First-principles data

Q: What does r²SCAN+rVV10 on rev-vdW-DF2 geometries give for an ordered monolayer of the carboxylic acid C9H18O2 (R-COOH → RCOO* + H*, R = octyl, H* on a surface anion) on unmodified ZrO2(001) in the monoclinic phase (3.73 molecules per nm², 1 per cell) (remark: this kind of calculation missed its lab check; such changes were mostly too negative; the surface may rebuild to a lower form; includes a rearrangement of the surface)?
A: The work function change upon coating (vacuum level shift, no band bending) is -1.69 eV.